First-principles data

Calculations on MgTlO6Br in P312 with HSE06 yield a volume of 11.3 Å³/atom. With PBEsol, we obtain for In3BPSb3 in R3m (at the lattice parameters of In3BAsSb3) a density of states within about 0.2 eV of the Fermi level of 0.109 states/eV per atom. With r2SCAN+rVV10, we obtain for Zr4CoCu in Cmmm a volume of 18.5 Å³/atom. Calculations on CaWO4 in I4_1/a with HSE06+BSE yield a binding energy of the lowest direct exciton of 1.499 eV, an energy of the lowest bright exciton of 4.648 eV and a refractive index at 589 nm with excitons of 2.018. In experiments on it, the refractive index is 1.92 (tetragonal, anisotropic). Calculations on In2Al2N3As in Pm (-3% biaxial strain in the (001) plane, other dimensions held) with BLYP yield a density of states within about 0.2 eV of the Fermi level of 0.182 states/eV per atom, an energy relative to the unstrained cell of 21.03 meV/atom and a mean in-plane stress, positive in tension of -7.237 GPa. With r2SCAN, we obtain for Al2NP in Cm (uniaxial [100] strain of -2%) a volume of 14.5 Å³/atom. Calculations on Ti5Cu in P4/mmm with r2SCAN yield a formation energy of -0.02 eV/atom. Calculations on BaSrScAsO6 in F-43m with HSE06 yield a formation energy of -2.73 eV/atom. Calculations on Sr2Cu2MgO2Se2 in I4/mmm with r2SCAN (remark: without LO-TO splitting) yield a highest zone-center phonon frequency of 549 cm-1. Calculations on Cd2Hg2ZnS5 in Cm with PET-MAD-S 1.6 (machine-learned potential) yield a volume of 24.4 Å³/atom. Calculations on Sr2CdMoO6 in I4/m with PBEsol yield a lowest optical phonon at the zone centre (negative if imaginary) of -88.06 cm⁻¹, a mean electronic relative permittivity of 5.255, a long-wavelength refractive index (mean over directions) of 2.292 and a birefringence (extraordinary less ordinary index) of -0.001. Calculations on Nb2TaRh in P4/mmm with HSE06 yield a lowest optical phonon at the zone centre (negative if imaginary) of 109.9 cm⁻¹. With r2SCAN, we obtain for Rb2Na3LiH6 in C2 a density of 2.042 g/cm³, a mean distance to the nearest neighbour of 2.286 Å, a lattice constant a of 6.029 Å, a lattice constant b of 11.51 Å, a lattice constant c of 6.031 Å and a β of the conventional cell of 100.5 °. Calculations on Ni2PtAg3Bi6 in R-3 with r2SCAN yield a density of states within about 0.4 eV of the Fermi level of 0.373 states/eV per atom, a highest zone-centre vibration of the computed cell of 158.7 cm⁻¹ and an energy of mixing from PtAgBi2 and NiAgBi2 in the P-3m1 structure of 1.073 meV/atom. With BLYP, we obtain for KLiTa2O6 in Fm-3m a shear modulus (Hill average) of 110.4 GPa, a Young's modulus (Hill average) of 275.6 GPa, a highest zone-centre vibration of the computed cell of 902.8 cm⁻¹, a Poisson's ratio (Hill average) of 0.248, a longitudinal speed of sound in a polycrystal of 7.159 km/s and a transverse speed of sound in a polycrystal of 4.143 km/s. Calculations on La2InGa3Al4 in Amm2 (uniaxial [001] strain of +0.8%) with HSE12s yield a computed band gap of 0.00 eV. Calculations on Ag3GaP2O8 in C2/m with r2SCAN (remark: doubtful) yield a hole mass (harmonic mean over directions) of 2.993 m_e. With LDA, we obtain for Mg2Zn2SnGeO8 in C2/m (remark: doubtful: it includes the strain energy of another functional's geometry) an energy of mixing from MgZnSnO4 and MgZnGeO4 in the Imma structure of 9.707 meV/atom. With PBEsol, we obtain for Lu2FeZnO6 in R-3 (remark: without LO-TO splitting) a highest zone-center phonon frequency of 677 cm-1. With PET-OMat-S (machine-learned potential), we obtain for CdLaAuGa in F-43m a bulk modulus of 61 GPa. Calculations on Mg3InGaO6 in R3m with r2SCAN yield a lowest optical phonon at the zone centre (negative if imaginary) of 64.14 cm⁻¹, a mean electronic relative permittivity of 3.327, a long-wavelength refractive index (mean over directions) of 1.824 and a birefringence (extraordinary less ordinary index) of -0.053. Calculations on Ca4PbTe5 in I4/mmm with PBEsol (remark: without LO-TO splitting) yield a highest zone-center phonon frequency of 186 cm-1. Calculations on PdPbBr6 in R-3m with SevenNet-l3i5 (machine-learned potential) yield a bulk modulus of 14 GPa. With PBEsol, we obtain for PdIn in Pnma (remark: without LO-TO splitting) a highest zone-center phonon frequency of 193 cm-1. With PBEsol, we obtain for Zn2NiSi in P6_3/mmc a bulk modulus of 139 GPa. With LDA, we obtain for FeRh3Al2 in P4/mmm (+3% strain along the [100] axis, no transverse cell relaxation) a net magnetic moment of 0.67 μB/atom. With HISS, we obtain for Pd6GeSi2 in P-62m a density of states within about 0.2 eV of the Fermi level of 0.147 states/eV per atom. With PBEsol, we obtain for AlPO4 in Cmmm a computed band gap of 3.09 eV. In experiments on AlPO4 (phase not stated), the optical gap is 8.1 eV. With EAM (force field), we obtain for TiTa2Mo6 in P-31m a lowest optical phonon at the zone centre (negative if imaginary) of 87.97 cm⁻¹. With PET-OMat-S (machine-learned potential), we obtain for Sn2Zn2S3Se in P3m1 a formation energy of -0.47 eV/atom. With HISS, we obtain for MoNb2N3 in Cm a computed band gap of 0.00 eV. Calculations on ZrV2C in P6_3/mmc with SCAN+rVV10 yield a density of states within about 0.2 eV of the Fermi level of 1.225 states/eV per atom.